First-principles data

interstitial O near the interface of amorphous Al2O3 on amorphous InGaZn4O7, 6.4 Å into the amorphous InGaZn4O7 from interface 2, bonded to 3 In at charge 0, bonded to 3 In at charge -2 / r²SCAN (remark: one site in one model; a metastable level in HSE06; the glass itself may hold the carrier; includes a wider rearrangement of the stack; not converged with the cell's size; its depth differs with its charge; the same calculation in HSE06 missed its lab check) / Et − Ev (-1/-2), a-InGaZn4O7 0.76 eV
tBuOH adsorbed on bare monoclinic ZrO2(-111), coverage 0.75 per nm², reacted: split into C4H9O (on Zr) and H (on O), 1 O-H bond opened / rev-vdW-DF2//r2SCAN+rVV10 (remark: other products may be lower) / reactive adsorption energy from the gas (negative if exothermic) -1.43 eV
H-capped diamond(111) (one H on every first-layer C) with adsorbed ZrCl4, molecularly adsorbed at 1.14 per nm² / r2SCAN+rVV10 (remark: not checked against measurements) / adsorption energy, defined as E(adsorbate/surface) − E(surface) − E(free adsorbate) -0.41 eV
a free-standing (110) film of 8 cation layers cut from tetragonal (P42/nmc) HfO2, indexed on a 3.6 × 3.6 × 5.2 Å cell, bare / r2SCAN+rVV10 (remark: this method missed its lab check; it may have no barrier to the lower form; only metastable) / relaxation of the metal-layer spacing d_1,2 compared with the bulk crystal (first layer on the side with the higher vacuum energy level) 3.4 % / relaxation of the metal-layer spacing d_2,3 compared with the bulk crystal (first layer on the side with the higher vacuum energy level) 1.8 % / relaxation of the metal-layer spacing d_3,4 compared with the bulk crystal (first layer on the side with the higher vacuum energy level) 0.9 % / relaxation of the metal-layer spacing d_4,5 compared with the bulk crystal (first layer on the side with the higher vacuum energy level) 0.2 % / relaxation of the metal-layer spacing d_5,6 compared with the bulk crystal (first layer on the side with the higher vacuum energy level) 1.2 % / relaxation of the metal-layer spacing d_6,7 compared with the bulk crystal (first layer on the side with the higher vacuum energy level) 2.0 %
O vacancy with 2 N in place of 2 O beside it near the interface of orthorhombic HfO2(100) on amorphous SiO2, offset 0.7 Å from interface no. 1 toward the interior of the orthorhombic HfO2 / HSE06 (remark: one site in one model; a metastable level; involves a charge at which two N have bonded as N2 or its anion; includes a wider rearrangement of the stack; its depth differs with its charge; this method missed its lab check) / ε(+6/+5) above the valence band of orthorhombic-phase HfO2 1.81 eV
AlAs (F-43m, No. 216), recoiling Al atom, coordination 4 As, 144-atom box, 0 K, recoil angle ≈3° to [111] and 3° to a PKA-to-neighbor bond vector, impact parameter b = 0.1 Å for As 2.5 Å ahead / r2SCAN molecular dynamics (remark: not checked against measurements; from the kinematics of one head-on collision with a free atom) / threshold Xe ion energy for any lasting displacement damage 41.9 eV / minimum incident electron energy to transfer the threshold displacement energy (any surviving defect) 237 keV
4H-SiC slab with SiO2-covered polar surfaces, O atom (bonded to 3 Si at 1.82 to 1.90 Å; 2.6 Å from the defect's centre; 0.4 Å into the 4H-SiC from the interface at the C face (000-1) of 4H-SiC) at a Si vacancy (charge +2; 1.4 Å into the 4H-SiC from the interface at the C face (000-1) of 4H-SiC) in a stack / PBEsol ΔSCF on HSE06 geometries (remark: atoms' shifts narrowly missed their lab check; one small model of the interface; atoms move off their sites) / O 1s chemical shift relative to the same atom in the absence of the defect 2.14 eV / O 1s ΔBE, initial-state part (with defect minus without, same atom) 2.60 eV / core-hole screening contribution to the O 1s shift with respect to the same atom in the absence of the defect -0.46 eV
amorphous indium-zinc oxide (2:1 In:Zn), O atom (bonded to 3 In; 2.95 Å from the defect) at an O vacancy with one H 2.8 Å away (charge -1; as H on metal; the missing O was bonded to 3 In; the metals nearest to the vacant site are In at 1.4 Å, Zn at 2.0 Å, Zn at 2.4 Å, In at 2.5 Å and Zn at 3.2 Å) / r²SCAN (remark: not checked against measurements; a learned potential made the glass; the structure isn't a minimum in HSE06; it may ionize in a larger cell; metals trap two of the electrons, and in HSE06 such forms are almost never as stable as charge +1; without the cell's charged background, about 0.2 eV higher per unit of positive charge; with the core hole its sign may differ) / initial-state O 1s binding energy relative to the average for oxygen in the defect-free film -0.02 eV / initial-state O 1s core-level shift (CLS) from the same atom's binding energy in the pristine structure -0.25 eV